Computed values

With r2SCAN+rVV10, we obtain for Mo3SeS3 [R-3] an average volume per atom of 19.1 A^3/atom.